{"compound": "TlIBr2", "space_group": "R-3m", "method": "r2SCAN, of the electrons alone", "birefringence": 0.758, "refr. index": 2.342}
{"compound": "ScKTe2", "space_group": "P3m1", "method": "r2SCAN, of the electrons alone, at long wavelengths", "birefringence": 0.634, "refr. index": 2.546}
{"compound": "β-bismuth orthotantalate", "method": "HSE06, of the electrons alone, at long wavelengths", "birefringence": 0.103, "refr. index": 2.261}
{"compound": "anti-Ruddlesden-Popper Sr4P2O", "space_group": "I4/mmm", "method": "r2SCAN, of the electrons alone, at long wavelengths", "birefringence": 0.087, "refr. index": 2.516}